optB86b-vdW gives the (100) surface of SnGeSi<sub>4</sub> [I-4m2] (8.0 Å film, hydrogen-capped) an electron affinity of 3.66 eV.
LDA gives the (010) surface of Pb2CdSeTe2 [Imm2] (12.4 Å film) an electron affinity of 4.53 eV.
GGA-PBEsol gives the (100) surface of ScSr<sub>2</sub>O<sub>3</sub>F [P4/nmm] (10.1 Å film) an electron affinity of 1.26 eV.
r²SCAN+D4 predicts that the (010) surface of B<sub>3</sub>NPAs [Cm] (8.9 Å film) has an electron affinity of 4.20 eV.
Experimentally, ZnSe (F-43m) has an electron affinity of 4.09 eV (approximate value). r²SCAN gives the (11-20) surface of zinc selenide ZnSe [R3m] (8.0 Å film) an electron affinity of 3.49 eV.
GGA-PBEsol gives the (100) surface of AlZnNO [Pca2<sub>1</sub>] (5.5 Å film) an electron affinity of 3.43 eV.
GGA-PBEsol predicts that the (110) surface of ordered InGa<sub>0.5</sub>Al<sub>0.5</sub>S<sub>3</sub> [C2/c] (8.3 Å film) has an electron affinity of 4.52 eV.
r²SCAN gives the (100) surface of Zn<sub>2</sub>MgS<sub>2</sub>Te [Imm2] (8.0 Å film) an electron affinity of 3.24 eV.
TASK gives a neutral S monovacancy (4-fold site) in a sheet of tin sulfide Sn<sub>2</sub>S<sub>3</sub> (30-atom cell) an electron affinity of 4.33 eV.
BLYP gives the (110) surface of barium calcium cadmium arsenide BaCaCdAs<sub>2</sub> [Cmc2<sub>1</sub>] (8.6 Å film) an electron affinity of 2.07 eV.
HSE predicts that the (100) surface of cesium barium iodide Cs<sub>2</sub>BaI<sub>4</sub> [C2/m] (13.4 Å film) has an electron affinity of 1.52 eV.
HISS predicts that the (11-20) surface of strontium silver telluride SrAg<sub>2</sub>Te<sub>2</sub> [P-3m1] (11.6 Å film) has an electron affinity of 2.81 eV.
r²SCAN predicts that the (11-20) surface of Li2MgZnN2 [R3m] (8.7 Å film) has an electron affinity of 2.51 eV.
GGA-PBEsol predicts that the (010) surface of Zn<sub>2</sub>HgSSe<sub>2</sub> [Imm2] (8.1 Å film) has an electron affinity of 4.32 eV.
HSE12s gives a neutral B monovacancy in a sheet of B<sub>2</sub>S<sub>2</sub>O<sub>9</sub> (52-atom cell) (remark: doubtful) an electron affinity of 8.97 eV.
r²SCAN predicts that La substituting for Sc in a sheet of ScInS3 (1 in 4) (remark: doubtful) has an electron affinity of 4.37 eV.
r²SCAN gives the (100) surface of ordered Ga<sub>0.6</sub>Al<sub>0.4</sub>As<sub>0.4</sub>Sb<sub>0.6</sub> [I-4m2] (8.4 Å film) (remark: doubtful: the cells may differ in a second way, such as a distortion that only some of them made, so their differences needn't come from the stated change) an electron affinity of 4.05 eV.
GGA-PBEsol predicts that the (100) surface of barium zinc oxide BaZnO<sub>2</sub> [Pna2<sub>1</sub>] (15.8 Å film) has an electron affinity of 0.92 eV.
HSE gives the (100) surface of Na<sub>4</sub>OI<sub>2</sub> [I4/mmm] (6.9 Å film) an electron affinity of 2.11 eV.
rev-vdW-DF2 predicts that a nanosheet of copper chromium selenide Cu<sub>2</sub>CrSe<sub>4</sub> [P-42m] (2 layers) has an electron affinity of 4.99 eV.
HISS gives the (100) surface of calcium hafnium oxide Ca<sub>2</sub>HfO<sub>4</sub> [Pbam] (11.4 Å film) an electron affinity of 2.91 eV.
LDA gives a neutral Sn monovacancy in a sheet of zirconium titanium tin sulfide ZrTiSnS<sub>6</sub> (36-atom cell) an electron affinity of 5.99 eV.
GGA-PBEsol gives a thin film exposing the (010) face of bismuth antimonide Bi<sub>5</sub>Sb<sub>7</sub> (about 13 Å thick ({11-20} on the underlying hexagonal axes), with P for the outermost Sb) an electron affinity of 4.37 eV.
LDA predicts that the (10-10) surface of AcOH [R-3m] (6.0 Å film) has an electron affinity of 2.62 eV.
HISS predicts that the (010) surface of barium bismuth niobium oxide Ba<sub>2</sub>BiNbO<sub>6</sub> [C2/m] (6.0 Å film) has an electron affinity of 1.99 eV.
GGA-PBEsol gives the (010) surface of ordered Mg<sub>0.2</sub>Cd<sub>0.8</sub>Se<sub>0.4</sub>Te<sub>0.6</sub> [Cm] (6.7 Å film) an electron affinity of 3.83 eV.
N12-SX gives the (11-20) surface of CdKSbCl<sub>6</sub> [P312] (10.3 Å film) an electron affinity of 3.22 eV.
HSE predicts that the (010) surface of magnesium cadmium sulfide MgCd<sub>2</sub>S<sub>3</sub> [Cmc2<sub>1</sub>] (7.1 Å film) has an electron affinity of 3.63 eV.
GGA-PBEsol predicts that the (010) surface of ordered Ge<sub>0.5</sub>Si<sub>0.5</sub>O<sub>2</sub> [Pc] (21.2 Å film) has an electron affinity of 5.16 eV.
r²SCAN gives the (001) surface of ytterbium bromide YbBr<sub>2</sub> [Pbcn] (10.8 Å film) an electron affinity of 2.60 eV.
r²SCAN predicts that the (11-20) surface of PbScIO<sub>6</sub> [P312] (8.1 Å film) has an electron affinity of 5.01 eV.
HISS gives the (110) surface of Ca2MgWN4 [Pmn21] (9.5 Å film) an electron affinity of 1.18 eV.